First-principles data

1. AlGa3S4Br4 (Cm): PET-OMAD-S+D3(BJ) (machine-learned potential) bulk modulus 24 GPa